Simulation summary

According to r²SCAN, a Ga atom (bonded to 4 O at 1.83 to 1.88 Å) (the lower in coupling of 2 such) in amorphous Ga2O3 (defect-free, quenched sample 6) (remark: such values missed their lab check; a learned potential made the glass) has a quadrupole coupling C_Q of ⁷¹Ga of 8.2 MHz and a field-gradient asymmetry η of 0.47.